First-principles data

Q: What does r2SCAN ΔSCF on r2SCAN+rVV10 geometries give for an F atom (bonded to Ti of the surface; one of 3 alike) of reacted hexafluorobutadiene (split into C4F3 (on Si and Ti) and 3 × F (on Ti)) on bare C54-TiSi2(001) (coverage 0.64 per nm²) (remark: not checked against measurements; the thin slab distorts; the surface is metastable, as it has a lower form; other products may be lower)?
A: The ΔE_B(F 1s) + Φ(adsorbate-free surface), relative to the average over 6 F bonded to C in gaseous C4F6 is -7.12 eV, the initial-state part of the F 1s shift (relative to F bonded to C in gaseous C4F6, a mean over 6 such atoms, after adding the adsorbate-free surface's work function) is -3.51 eV and the final-state (screening) part of the F 1s shift (relative to F bonded to C in gaseous C4F6, a mean over 6 such atoms, after adding the adsorbate-free surface's work function) is -3.61 eV.

Task: estimate the rev-vdW-DF2 result for SiH2CH3 adsorbed on Si-terminated TaSi2(10-12) precovered with 15.7 F per nm² (1.53 nm² cell) (remark: the surface itself rearranges; the layer rearranges into a lower form than its reference; the layer has a lower arrangement that the search missed; the search may have missed a lower arrangement of the layer; may include a further rebuilding of the surface).
Answer: total net Bader charge summed over the adsorbate atoms 0.29 e, adsorption-induced work function change -0.37 eV and highest harmonic vibrational frequency of the adsorbate 3062 cm-1

Q: What does PBEsol on HSE06 geometries give for the Au-Mn pair (Au_Si–Mn_i) in c-Si (charge +1, spin 3/2, about C3v symmetry, nucleus: Si with 4 Si at 2.33 to 2.36 Å, 6.01 Å from the atom with the most spin, mean of 3 alike) (remark: may be spin-contaminated; sensitive to the k-mesh; the isotropic part lacks core polarization)?
A: The A_iso(²⁹Si) is 1.35 MHz and the anisotropic HF interaction constant b for ²⁹Si (defined by A∥ = a + 2b) is 0.71 MHz.

Q: What does optB88-vdW on rev-vdW-DF2 geometries give for an ordered monolayer of the phosphonic acid C6H7O3P (R-PO(OH)2 → RPO3H* + H*, R = phenyl, H* on a surface anion) on Al2O3(1-102) (α phase, clean surface) (remark: this kind of calculation missed its lab check; at one density or more, protons moved, so the layer isn't quite the equation's product)?
A: The optimal packing density in terms of energy per molecule, comparing 2.74 and 4.11 is 4.11 molecules/nm².